Simulation summary

When Na2AgSb (Cmcm) is calculated with r²SCAN+rVV10, the Sb a-axis RMS displacement at 298 K is 0.124 Å, the b-axis RMS displacement of Sb at 298 K is 0.107 Å and the rms thermal displacement of Sb atoms parallel to c at 298 K is 0.115 Å. When cinnabar-type mercuric selenide is calculated with r²SCAN+rVV10, the F_vib(50 K) is 17 meV per atom, the F_vib(100 K) is 7 meV per atom, the F_vib(200 K) is -27 meV per atom, the F_vib(298 K) is -72 meV per atom, the F_vib(600 K) is -256 meV per atom and the F_vib(1000 K) is -559 meV per atom.